the transition structure for WH(SiH3O)F4 formation by gas-phase addition of SiH4 to WOF4 (reaction path with spin multiplicity 1) was studied in ωB97X-D3(BJ), where its Si-H distance (breaking bond) equals 1.75 Å, its Si-H Mayer bond order (breaking bond) equals 0.42, its W-H distance (forming bond) equals 1.83 Å, its W-H Mayer bond order (forming bond) equals 0.52, its Si-O distance (forming bond) equals 1.93 Å and its Si-O Mayer bond order (forming bond) equals 0.55.
Within scalar-relativistic Hartree-Fock, the neon–tantalum neutral-atom pair in isolation (lowest potential curve found, separated-atom asymptote set to zero) (remark: not checked against measurements; lacks spin-orbit coupling, which matters here) is found to have an interaction energy (0.8 Å apart) of 195.3 eV, an interaction energy (0.9 Å apart) of 121.8 eV, an interaction energy (1 Å apart) of 78.78 eV, an interaction energy (1.1 Å apart) of 51.91 eV, an interaction energy (1.2 Å apart) of 34.30 eV and an interaction energy (1.3 Å apart) of 22.53 eV.
the NbF + O⁻ channel of DEA to gaseous NbOF was studied in r²SCAN-D4//ωB97X-D3(BJ) (remark: not checked against measurements), where its thermochemical threshold energy at 0 K equals 6.05 eV.
The reaction O-H* + AsH3 → O-AsH2* + H2 on a-HfO2 with an OH site density of 6.7 sites/nm² (10 Pa gas pressure, 1.19 nm² cell) was studied in transition-state theory on optB88-vdW//r²SCAN+rVV10 (remark: r2SCAN+rVV10 missed its lab check on sticking probabilities; a lower path may exist; one patch of a glass that a learned potential made; with estimated vibrations), where its log10 of the net rate per site in s⁻¹, ignoring competing reactions (150 °C) equals -19.8, its log10 of the net rate per site in s⁻¹, ignoring competing reactions (250 °C) equals -15.8, its log10 of the net rate per site in s⁻¹, ignoring competing reactions (350 °C) equals -13.1 and its log10 of the net rate per site in s⁻¹, ignoring competing reactions (450 °C) equals -11.1.
Within LAK on r²SCAN geometries, an In atom (bonded to 6 O; 2.60 Å from the defect) at an O vacancy holding two H (charge +2; as one H on metal and a hydroxyl; the missing O was bonded to 2 Ga and 2 Zn; nearest metals Ga at 1.8 Å, Ga at 1.9 Å, Zn at 2.6 Å, Zn at 3.4 Å and Zn at 3.6 Å) in InGaZnO4 (amorphous, low density, 5.24 g/cm³) (remark: such values missed their lab check, which had only other elements; a learned potential made the glass; includes a lasting rearrangement of the glass) is found to have a quadrupole coupling C_Q of ¹¹⁵In of -170 MHz.
Within B3LYP-D4/C-PCM with no outer waters, [Ru(C2H3O2)(OH)(H2O)4]⁺(aq) (octahedral, doublet, ligand bound by 1 carboxyl O; ligand, in any protonation state: acetate) (remark: a structure keeps a stray imaginary mode) is found to have a O-H bond length of the most positive H of 0.973 Å, a zero-point energy of 437.2 kJ/mol and a coordination number of Ru of 6.
Within r²SCAN+rVV10, paired Y_Hf and V_O at the 180° DW on (010) in o-HfO2 (Pca2_1) (with tetragonal displacements inverted across the wall and no slip of the polar layers, giving local Pbca order, defect associate of charge +1 occupying (0, 0, 0) and (0.25, -0.25, 0.25) in reduced coordinates of the nonpolar parent, 3-fold coordinated oxygen site, 53 Å² of wall per associate) is found to have a shortest bond of Y (at its best place at the wall) of 2.12 Å, a Bader charge of Y (at its best place at the wall) of 2.22 e, a shortest bond of Y (in its preferred domain) of 2.11 Å and a Bader charge of Y (in its preferred domain) of 2.22 e.
Within CCSD(T)//ωB97X-D3(BJ), the electron-induced heterolytic cleavage SiHI2 → SiHI⁺ + I⁻ in the gas phase (remark: not checked against measurements) is found to have a thermochemical threshold energy at 0 K of 7.64 eV.
A Zr atom (bonded to 5 O at 1.97 to 2.26 Å and 1 H at 1.97 Å; bonded to the added H; 0.9 Å into the amorphous ZrO2 from the interface) at interstitial H (charge -1; 0.1 Å into the amorphous Al2O3 from the interface) in a stack of all-amorphous ZrO2-on-Al2O3 stack was studied in r²SCAN ΔSCF on HSE06 geometries (remark: atoms' shifts narrowly missed their lab check; one small model of the interface), where its core-level Zr 3d binding-energy shift (relative to the mean line inside the amorphous ZrO2 without the defect) equals -0.38 eV.
Within PBE0-D3(BJ)//ωB97X-D3(BJ), the gas-phase EI fragmentation pathway WF5(NCO) + e⁻ → WF4(NCO) + F⁺ + 2e⁻ (remark: not checked against measurements) is found to have a thermochemical threshold energy at 0 K of 22.20 eV.
A complex of In on a lattice site and the vacancy in diamond cubic silicon in Fd-3m, #227 (overall spin moment 2 μB when the defect charge is -1, 1 μB when it is -2) was studied in HSE06 (remark: it has rearranged away from the named sites; the spin is unsure; such barriers missed their lab check, and real ones can be far lower), where its classical capture barrier from the configuration-coordinate curves (electron capture at charge -1) equals 0.00 eV and its Marcus capture barrier (electron capture at charge -1) equals 0.00 eV.
Within rev-vdW-DF2, the band of the Si-O stretch of OH bonded to Ru and Si (mixed with the motion of the slab's own bonds; bend of CH bonded to two C and Ru; one mode per cell) at the reacting site after the step O-H* + Ru(EtCp)(dmpd) → O-Ru(EtCp)* + Hdmpd (dmpd = 2,4-dimethylpentadienyl) on α-cristobalite SiO2(101) with 4.9 single silanols per nm² (1.6 nm² cell) (remark: such values missed their lab check in r2SCAN+rVV10; the product may have lower forms) is found to have a harmonic wavenumber of 821 cm-1.
Within r2SCAN, a Zn dopant on a Ni site in nickel monosilicide in Pnma, #62 is found to have a Bader charge of Zn of 0.13 e, a magnetic moment of Zn of 0.0 μB, a relaxation volume of 6.1 Å³, a shortest Zn-Si distance of 2.38 Å and a shortest Zn-Ni distance of 2.59 Å.
Within r2SCAN, t-phase HfO2 (P42/nmc) with 18.8% In (cation-site basis) and 4.69% compensating O vacancies (O-site basis) (cell and ions relaxed to zero stress, single Hf26In6O61 SQS cell) (remark: the same calculation in r2SCAN+rVV10 missed its lab check; the tetragonal cell is distorted, and is tetragonal only on average) is found to have a mean static permittivity (at fixed strain) of 24.3, a lowest principal static permittivity (at fixed strain) of 22.2, a middle principal static permittivity (at fixed strain) of 23.8 and a highest principal static permittivity (at fixed strain) of 26.8.
interstitial molecular H2 in amorphous indium gallium oxide (In:Ga = 2:1) (mean over sites beside voids) was studied in HSE06 (relaxed in HSE06) + transition-state theory with r²SCAN prefactors (remark: a learned potential made the glass; not checked against measurements), where its log10 of the lowest-barrier hop's rate per second (charge 0, from H2 to one H on metal and a hydroxyl, at 100 °C) equals 3.8, its log10 of the lowest-barrier hop's rate per second (charge 0, from H2 to one H on metal and a hydroxyl, at 250 °C) equals 6.3 and its log10 of the lowest-barrier hop's rate per second (charge 0, from H2 to one H on metal and a hydroxyl, at 400 °C) equals 7.6.
Within HSE06, O vacancy in the vicinity of the a-SiO2/a-Al2O3 interface (a-Al2O3 side, 0.5 Å from interface 2, site with 3 Al nearest neighbors) (remark: one site in one model; includes a wider rearrangement of the stack; not converged with the cell's size; a lower structure may be missing; this method missed its lab check; includes rebonding) is found to have a mass-weighted displacement ΔQ between the charge states (+2/0) of 24.9 amu^½ Å.
Within r²SCAN-D4//ωB97X-D3(BJ), the gas-phase dissociation Rh(EtCp)(CO)2 → Rh(CO)2 + EtCp (remark: not checked against measurements) is found to have a bond dissociation energy at 0 K of 3.71 eV.
A complex of an Al dopant on a Si site and a C antisite on the Si site in 4H-silicon carbide (4H polytype, charge -1, C1 symmetry, local vibrational mode: the 2nd highest of 3, in a phonon gap) was studied in r2SCAN (remark: its lab check passed, but had no case like this), where its isotope shift of the harmonic wavenumber (¹³C in place of ¹²C at the defect's C) equals -3.5 cm-1.
Within RPBE on r²SCAN geometries, interstitial F at the I2 stacking fault on (0001) in Ru in P63/mmc (remark: not checked against measurements) is found to have a segregation energy (on the lowest site in the fault, negative if bound) of -1.611 eV.
Within rev-vdW-DF2, a substitutional Mg atom in the top layer of Mo(110) (remark: this method missed its lab check on pure metals) is found to have a substitution energy (Mg taken from solid Mg, Mo returned to solid Mo) of -0.51 eV and a segregation energy (from the like site 4.4 Å deep, negative if this site is favored) of -1.26 eV.
Within scalar-relativistic CCSD(T), the chlorine–mercury neutral-atom pair in isolation (lowest potential curve found, separated-atom asymptote set to zero) (remark: not checked against measurements) is found to have an interaction energy (1.6 Å apart) of 10.71 eV, an interaction energy (1.8 Å apart) of 3.416 eV, an interaction energy (2 Å apart) of 0.370 eV and an interaction energy (2.2 Å apart) of -0.711 eV.
One HF molecule in amorphous phosphosilicate with a 1:8 phosphorus-to-silicon atom ratio (represented by Si32P4O74) (site of lowest insertion energy in one supercell, nearest atom of the unperturbed glass 2.35 Å from its center, tightest contact H–O 1.47 Å) was studied in r²SCAN+rVV10 (remark: not checked against measurements; the glass is a bond-switching model), where its solution energy (from the free gas, negative if bound) equals -0.81 eV and its zero-point correction to the solution energy equals 0.07 eV.
the aluminum–xenon neutral-atom pair in isolation (lowest-lying electronic state obtained) was studied in scalar-relativistic r²SCAN, where its highest occupied orbital energy (2 Å apart) equals -2.80 eV, its highest occupied orbital energy (2.2 Å apart) equals -2.84 eV, its highest occupied orbital energy (2.4 Å apart) equals -2.89 eV, its highest occupied orbital energy (2.6 Å apart) equals -2.95 eV, its highest occupied orbital energy (2.8 Å apart) equals -3.01 eV and its highest occupied orbital energy (3 Å apart) equals -3.08 eV.
Within HSE06, interstitial N in a stack of amorphous HfO2 and amorphous SiO2 between TiN(001) electrodes with 1.7 more O per nm² (2.1 Å from the electrode's outer plane at interface 1 (with the amorphous HfO2), 8.6×10¹³ per cm²) (remark: one site in one model; the defect moves or rebonds away from this site; includes a wider rearrangement of the stack; not checked against measurements) is found to have a formation energy at the electrode's Fermi level (against N2 molecules) of -1.31 eV.
Within DD-r²SCAN, a missing O atom in baddeleyite (zirconia) (O site, CN = 3 (Zr), d_avg = 2.09 Å, M = 1 μB (q = +1), 0 μB (q = 0), metastable at q = 0) (remark: such values missed their lab check) is found to have a vertical emission energy if radiative (electron capture at charge +1) of 0.57 eV and a vertical photoionization energy (electron release from charge 0) of 2.40 eV.
Within r²SCAN+rVV10, WS2 (2H, freestanding monolayer, 2% biaxial tension) with C in place of one S atom is found to have a most stable charge with Fermi level in mid gap of 0.00 e.
An O atom (bonded to 2 Ga and 2 Zn; 2.62 Å from the defect) at an O vacancy (charge +2; the missing O was bonded to 1 Ga and 3 Zn; nearest metals Zn at 2.1 Å, Zn at 2.4 Å, Ga at 2.5 Å, Ga at 2.9 Å and Zn at 3.2 Å) in In-Ga-Zn oxide (amorphous, 1:3:6 metal atomic ratio) was studied in r2SCAN (remark: such values missed their lab check; a learned potential made the glass; the structure isn't a minimum in HSE06; includes a lasting rearrangement of the glass), where its quadrupole coupling C_Q of ¹⁷O equals 3.52 MHz and its field-gradient asymmetry η equals 0.42.
Within ωB97M-V/SMD//B3LYP-D4, the aqueous cleavage of the In-O bond of In(OH)2(H2O)-OIn(OH)2(H2O) (a cluster model of In2O3) by HF (3 further explicit waters, etchant at 1 mol/L, a path on which the metal first binds the new group) (remark: this method missed its lab check; the change with temperature is unreliable; the metal has fewer neighbors than in many solids, so may react far more easily than its film; the metal may hold too few waters; ωB97M-V's barriers on metals are below measured ones; forms with a further bridge, which can be much lower, were left out) is found to have a Gibbs energy barrier at 80 °C (largest rise from the reactants or any minimum reached first) of 59.1 kJ/mol and a log10 of the Eyring rate per bond in s⁻¹ (80 °C, 1 mol/L of etchant) of 4.1.
Within transition-state theory on RPBE//r²SCAN+rVV10, the reaction O-H* + O-AlMe(OiPr)* → (O)2Al(OiPr)* + CH4 (later ligand exchange; following O-H* + AlMe2(OiPr) → O-AlMe(OiPr)* + CH4; the grafted Al is bonded to one O and one OH of the surface) on hydroxylated α-Al2O3(0001) surface (15.3 bridging OH nm⁻²) (1.37 nm² supercell) (remark: r2SCAN+rVV10 missed its lab check on barriers) is found to have a log10 of the rate constant of crossing the barrier in s⁻¹ (100 °C) of 0.7, a log10 of the rate constant of crossing the barrier in s⁻¹ (200 °C) of 3.3, a log10 of the rate constant of crossing the barrier in s⁻¹ (300 °C) of 5.0 and a log10 of the rate constant of crossing the barrier in s⁻¹ (400 °C) of 6.2.
The reaction [C2H3O2]* + Ru(EtCp)2 → EtCp* + [C2H3O2]Ru(EtCp)* (Ru(EtCp)2 = bis(ethylcyclopentadienyl)ruthenium) at a full inhibitor layer of acetic acid (bound by AcOH + OH* → C2H3O2* + H2O; 5.6 per nm²) on Cu2O(100) with 5.6×10¹⁴ cm⁻² bridging OH (copper native oxide model) (surface cell area 1.43 nm²) was studied in rev-vdW-DF2//r²SCAN+rVV10 (remark: not checked against measurements; a surface atom is drawn up, over an unknown barrier), where its reaction energy (from the separated reactants to the adsorbed products) equals 3.74 eV.
*Si2H6 + *I → *SiH3SiH2 + *HI over Si-terminated TiSi(210) (cell axes b < c < a) was studied in harmonic transition-state theory on RPBE//rev-vdW-DF2 (remark: an adsorbate has partly split; the barrier may be far too high, as the path may not begin at the reactant's lowest pose; only an estimate, as no saddle converged), where its log10 of the forward rate constant in s⁻¹ (200 °C, per site at unit coverages) equals -6.1, its log10 of the forward rate constant in s⁻¹ (300 °C, per site at unit coverages) equals -2.5 and its log10 of the forward rate constant in s⁻¹ (400 °C, per site at unit coverages) equals 0.1.
Within HSE06 on r²SCAN+rVV10 geometries, scandium and tantalum co-doped tetragonal-phase Hf0.5Zr0.5O2 (P42/nmc), at 6.25% and 6.25% of cation sites, respectively (cell and ions relaxed to zero stress, single Hf14Zr14Sc2Ta2O64 SQS cell) (remark: not checked against measurements) is found to have a calculated band gap (counting any defect levels) of 5.54 eV.